Simulation summary

Calculations on TaNi2 (space group I4/mmm) (r2SCAN-relaxed structure) with HSE06 + Boltzmann transport with a constant mean free path (remark: the same calculation in r2SCAN missed its lab check; the lattice has imaginary phonons at 295 K in one or more functionals) yield a normal Hall coefficient at 295 K (low field along a, negative for n-type conduction) of 0.837 ×10⁻¹⁰ m³/C, an ordinary part of the weak-field Hall coefficient at 295 K for H//c (RH < 0 if electron-like) of 1.12 ×10⁻¹⁰ m³/C and an ordinary RH at 295 K (low-field limit, directional average, negative if electron-like) of 0.930 ×10⁻¹⁰ m³/C.